Task: estimate the r2SCAN meta-GGA result for a Zn atom (neighbours O at 1.93, 1.96 and 2.00 Å; H at 1.62 Å; nearest metal Ga at 2.95 Å; 1.62 Å from the defect) at an O vacancy holding one H (charge +1; as H on metal; the missing O was bonded to 1 Ga and 2 Zn; nearest metals Ga at 1.6 Å, Zn at 2.0 Å, Zn at 2.1 Å, Zn at 3.4 Å and Ga at 3.6 Å) in InGaZnO4 in a low-density amorphous state at 5.24 g/cm³ (remark: such values missed their lab check; a learned potential made the glass).
Answer: nuclear quadrupole coupling constant C_Q of ⁶⁷Zn -12.6 MHz and η (EFG) 0.62